DFT results

crystal; symmetry; theory; magnetization M [μ_B/atom]
orthorhombic Mg₂In₃; Cmmm; r2SCAN+rVV10; 0.00
cubic Mg₁₃Cd₄Al₁₂; I4̄3m; DFT (PBEsol); 0.00
hexagonal Ti₄C₃As; P6₃/mmc; r2SCAN meta-GGA; 0.00
CaMoS4; C2/m; r2SCAN meta-GGA; 0.00